## α-quartz silicon dioxide (space group P3₂21), Hf_Si–Ge_Si center, charge -1, spin 1/2, about C1 symmetry, nucleus: O with 1 Si at 1.59 Å and 1 Ge at 1.83 Å, 1.83 Å from the atom with the most spin
DFT-HSE06 results
remark: a lower, rearranged state exists
oxygen-17 hyperfine interaction tensor eigenvalue closest to zero: -119 MHz
¹⁷O principal hyperfine coupling constant (middle by magnitude): -119 MHz
¹⁷O principal hyperfine coupling constant (largest in magnitude): -179 MHz
core-polarization contribution to the ¹⁷O isotropic hyperfine coupling constant: 14.7 MHz